| Compound | Symmetry | Case | Method | Remark | Result |
|---|---|---|---|---|---|
| V₂N (divanadium nitride) | P3̄1m | Sb atom occupying a vanadium lattice site, chemical potentials bounded by the elemental phases or spontaneous vacancy formation, competing compounds not considered | r²SCAN | not checked against measurements | dissolution energy of Sb from bulk Sb (V-rich) 5.21 eV; dissolution energy of Sb from bulk Sb (N-rich) 3.56 eV |
| reaction Co(tmeda)* → Co(CH3N(CH2)CH2CH2N(CH3)CH3)* + H* on Al/Co-terminated CoAl(110) precovered with 5.5 AlCl per nm² | - | 0.91 nm² cell, tmeda: tetramethylethylenediamine | RPBE//rev-vdW-DF2 | this method puts whole depositions too far uphill; an adsorbed state may be short-lived | reaction energy E_rxn, non-interacting separate adsorbates 1.05 eV |
| amorphous Ga-Zn oxide (Ga:Zn = 1:2) | - | O atom (bonded to 1 Ga and 3 Zn; to 1 Ga and 2 Zn without the defect; 3.74 Å from the defect) at interstitial H (charge +1; as a hydroxyl; nearest metals Ga at 2.4 Å, Zn at 2.5 Å, Zn at 2.6 Å, Zn at 2.8 Å and Ga at 2.9 Å) | r²SCAN | such values missed their lab check; a learned potential made the glass; includes a lasting rearrangement of the glass | ¹⁷O quadrupole coupling constant (C_Q) -2.89 MHz; η_Q 0.52 |
| ligand-exchange pathway from WOF₄ + Al(CH₃)₂Cl to WOClF₃ + Al(CH₃)₂F in the gas phase | - | - | ωB97X-D3(BJ) | - | length of the reacting W–F bond in the first reactant 1.85 Å; W-F Mayer BO (reacting bond, reactant 1) 1.02; Hirshfeld charge of W in the first reactant 1.01 e; R_Al–Cl (reacting bond in reactant 2) 2.11 Å; Mayer's bond order for the reacting aluminum-chlorine bond in the second-listed reactant 1.14; Hirshfeld partial charge on the Al atom of the second reactant 0.58 e |
| RuSi | Pm-3m | dissolved Ge, rich limits set by the pure elements or spontaneous vacancies, ignoring other compounds | optB86b-vdW on r2SCAN geometries | not checked against measurements | equilibrium E_a for interstitial diffusion from the ground-state site, Ru-rich 7.51 eV; equilibrium E_a for interstitial diffusion from the ground-state site, Si-rich 6.91 eV |
| α-cristobalite SiO2(101) with 4.9 single silanols per nm² | - | band of the bend of OH bonded to Si (mixed with the Si-O stretch of OH bonded to Si; 2 modes per cell) at the reacting site after the step O-MoCl4* + H2O → O-MoCl3(OH)* + HCl (earlier: MoCl5 binds at O-H and loses Cl as HCl), 1.6 nm² cell | r2SCAN+rVV10 | not checked against measurements; the product may have lower forms | I_IR per cell (E ⊥ surface) 180 km/mol |
| a-In-Zn-O (cation ratio In:Zn = 1:2) | - | O atom (bonded to 1 In and 3 Zn; 2.48 Å from the defect) at an O vacancy holding one H (charge -1; as H on metal; the missing O was bonded to 5 Zn; nearest metals Zn at 1.8 Å, Zn at 1.9 Å, Zn at 2.1 Å, Zn at 2.2 Å and Zn at 2.3 Å) | HSE06 on r2SCAN geometries | such values missed their lab check; a learned potential made the glass; it may ionize in a larger cell; metals trap two of the electrons, and in HSE06 such forms are almost never as stable as charge +1 | ¹⁷O quadrupole coupling constant (C_Q) 3.53 MHz |
| HfSiO₄ (hafnium(IV) silicate) | I4₁/amd | Br atom occupying an O lattice site | r²SCAN | this charge state isn't settled | shortest Br–Si bond length, q = +1 2.17 Å; Br off-site displacement, q = +1 0.41 Å; shortest Br–Hf bond length, q = 0 2.46 Å; Br off-site displacement, q = 0 0.30 Å; shortest Br–Hf bond length, q = -1 2.47 Å; Br off-site displacement, q = -1 0.31 Å |